Computed values

1. PaIrSn (space group F-43m, cubic): r2SCAN formation energy -0.76 eV/atom